Calculated properties

r2SCAN meta-GGA run on melt-quenched amorphous W₃Ir₂ (remark: a learned potential made the glass) finished: mass density (ρ) = 19.7 g cm⁻³